Computed values

## a-InGaZnO (In:Ga:Zn = 2:2:1), O atom (neighbours Ga at 1.91 Å (which has 5 O), Ga at 1.91 Å (5 O), In at 2.08 Å (5 O); 2.5 Å from the defect) at interstitial H (charge -1; as H on metal; nearest metals Ga at 1.6 Å, In at 1.9 Å, Ga at 2.7 Å, Zn at 3.1 Å and Ga at 3.2 Å)
r²SCAN ΔSCF results
remark: not checked against measurements; a learned potential made the glass; usually not the lowest form at this charge; without the cell's charged background, about 0.2 eV higher per unit of positive charge
O 1s core-level binding energy shift relative to the O average in the defect-free film: -0.62 eV

## Al2O3 film on the GaN(0001) substrate, O atom (bonded to 3 Al at 1.72 to 1.89 Å; 3.7 Å from the defect's centre; 2.9 Å into the amorphous Al2O3 from the interface at the Ga face (0001) of GaN) at an O vacancy (charge 0; 2.7 Å into the amorphous Al2O3 from the interface at the Ga face (0001) of GaN) in a stack
PBEsol ΔSCF on HSE06 geometries results
remark: atoms' shifts narrowly missed their lab check; one small model of the interface; the glass has partly ordered
O 1s BE shift vs. the same atom without the defect: -0.03 eV
O 1s ΔBE, initial-state part (with defect minus without, same atom): 0.00 eV
final-state contribution to the O 1s core-level shift relative to the same atom without the defect: -0.03 eV

## a-InGaZnO (In:Ga:Zn = 1:4:1), O atom (neighbours Ga at 1.85 Å (which has 4 O), Ga at 1.87 Å (4 O), Zn at 1.97 Å (5 O); 2.51 Å from the defect) at interstitial H (charge -1; as H on metal; nearest metals Ga at 1.6 Å, Zn at 2.5 Å, Ga at 2.7 Å, In at 2.9 Å and In at 3.3 Å)
LAK ΔSCF on r²SCAN geometries results
remark: not checked against measurements; a learned potential made the glass; usually not the lowest form at this charge; without the cell's charged background, about 0.2 eV higher per unit of positive charge
O 1s core-level binding energy shift relative to the O average in the defect-free film: 0.26 eV

## amorphous Al2O3 on an amorphous InGaZnO4 substrate, O atom (bonded to 2 Zn at 2.03 to 2.08 Å and 2 In at 2.11 to 2.14 Å; 7.0 Å into the amorphous InGaZnO4 from the interface) in a stack
HSE06 ΔSCF results
remark: atoms' shifts narrowly missed their lab check; one small model of the interface
O 1s core-level shift with respect to the mean binding energy in the a-InGaZnO4 interior: -0.35 eV

## hydroxylated α-Al2O3(0001) surface with 15.3 bridging OH groups per nm², O atom (in a molecule with no bond to the surface; bonded to C; accepting 3 H bonds from O) of intact adsorbed hexafluoroacetylacetone (enol), adsorbate coverage of 0.73 per nm²
r²SCAN ΔSCF on r²SCAN+rVV10 geometries results
remark: not checked against measurements; at best metastable, as a reacted form is lower; less sure, as electrons probably drifted into a level that the hole pulls down; a charge-transfer final state, so the main line may lie higher
core-level O 1s binding-energy shift (relative to O bonded to C in gaseous Hhfac): -1.51 eV
final-state (screening) part of the O 1s shift (relative to O bonded to C in gaseous Hhfac): -1.31 eV

## HfO2 (orthorhombic, (100) orientation) on SiO2 (amorphous), O atom (bonded to 1 Si at 1.66 Å and 2 Hf at 2.06 to 2.32 Å; 2.9 Å from the defect's centre; 0.2 Å into the amorphous SiO2 from the interface) at interstitial O (charge -2; 0.6 Å into the amorphous SiO2 from the interface) in a stack
r²SCAN ΔSCF on HSE06 geometries results
remark: atoms' shifts narrowly missed their lab check; one small model of the interface
O 1s BE shift vs. the same atom without the defect: -0.54 eV

## InGaZnO4 (amorphous, quench rate = 270 K/ps), O atom (neighbours Zn at 1.95 Å (which has 3 O), Zn at 2.07 Å (4 O), In at 2.16 Å (5 O), In at 2.20 Å (5 O); 2.7 Å from the defect) at an O vacancy holding two H (charge 0; as two H on metals; the missing O was bonded to 1 In, 1 Ga and 2 Zn; nearest metals Ga at 1.8 Å, Zn at 2.0 Å, In at 2.2 Å, Zn at 2.3 Å and In at 3.6 Å)
HSE06 ΔSCF on r²SCAN geometries results
remark: not checked against measurements; a learned potential made the glass
O 1s core-level binding energy shift relative to the O average in the defect-free film: -0.19 eV

## clean (111) surface of aluminum, O atom (bonded to Mo, and to Al of the surface; one of 2 alike) of intact adsorbed MoO2Cl2, adsorbate coverage of 0.91 per nm²
RPBE ΔSCF on r²SCAN+rVV10 geometries results
remark: not checked against measurements; partly dissociated, with a bond stretched by over 18%; at best metastable, as a reacted form is lower
O 1s core-electron binding energy shift (ΔCEBE) relative to O bound to Mo in an isolated MoO2Cl2 molecule once the adsorbate-free substrate's work function is added: -4.76 eV